Computed values

With hybrid DFT (HSE06), we obtain for Al on Ge's site in α-quartz GeO2 (P3121) (charge 0, spin 1/2, about C1 symmetry, nucleus: Ge with 4 O at 1.73 to 1.75 Å, 3.71 Å from the atom with the most spin) (remark: HSE06, which gave the structure, may spread the hole too far; the isotropic part lacks core polarization) a ⁷³Ge principal hyperfine coupling constant of smallest magnitude of 0.68 MHz, a principal HFCC A(⁷³Ge), intermediate in magnitude of 0.81 MHz and a largest-magnitude principal value of the ⁷³Ge hyperfine tensor of 0.83 MHz.